Computed values

- GaN, manganese-zinc pair (Mn_Ga–Zn_Ga), charge -1, spin 2, about Cs symmetry, nucleus: Mn with 4 N at 1.89 to 2.01 Å, part of the defect and with the most spin: r²SCAN on HSE06 geometries (remark: not checked against measurements; the sign means little, as η is near 1) ⁵⁵Mn NQCC (eQV_zz/h) 38.4 MHz